First-principles data

Calculations on pyrochlore Y2Ti2O7 (space group Fd-3m) with B3LYP (remark: the highest of several) yield an ωLO(Γ) of 731 cm^-1.

In experiments on Ga2S3 (γ, F-43m), the zone-centre LO phonon is 10.8 THz (298 K, infrared reflectivity). Calculations on monoclinic Ga2S3 (space group Cc) with HSE06+D3 (remark: the highest of several in any direction) yield an ωLO(Γ) of 446 cm^-1.

Experimentally, CdS (P63mc) has a zone-centre LO phonon of 38.2 meV. With B3LYP, we obtain for hexagonal CdS (remark: the highest of several in any direction) an ωLO(Γ) of 287 cm^-1.

Calculations on Li2ZrF6 (space group #162) with BLYP (remark: the highest of several in any direction) yield an ωLO(Γ) of 591 cm^-1.